bixbyite In2O3, Zr–vacancy complex (ZrIn–VIn), lowest-energy configuration for each charge state
functional: DD-r2SCAN
remark: not checked against measurements
relaxation volume at charge -2, Fermi level at the top of the valence band: 5.7 Å3
defect relaxation volume in charge state -2 at E_F = E_CBM: -5.7 Å3
(dE_f/dε_∥)_min over orientations, (001) biaxial strain, tension positive, q = -2, E_F = E_VBM: -83 meV/%
max. slope of formation energy vs. (001) biaxial tensile strain across orientational variants of the defect, q = -2, E_F = VBM: -57 meV/%
strain derivative of the defect formation energy for uniaxial stress along [110] (tensile strain positive), charge state -2, E_F at the VBM, minimum over defect orientations: -57 meV/%
max ∂E_form/∂ε for [110] uniaxial stress, tension positive, maximum taken over orientations, charge state q = -2, ε_F = VBM: 9 meV/%

parallel bilayer of CdI2-type ZnBr2 on ZrSe2 sliding from AbC AbC to AbC BcA stacking, sites labeled bottom to top, uppercase for anions and lowercase for cations, strained to the same lattice parameter
functional: LDA
remark: not checked against measurements
in-plane lattice constant: 3.685 Å